DFT results

ordered SnS1.2Se0.8 (space group Cm, no. 8), Al on the Sn site (next to 6 S), substituted fraction x = 1/10 | rVV10 (remark: doubtful: it relaxed to a cell whose proportions differ from the given one's by over 8%) | substitution energy -0.8 eV
Cd2Ge2P3As (space group C2, no. 5) | PET-MAD-S 1.6 (machine-learned potential) | elastic Debye temperature θ_D 305.9 K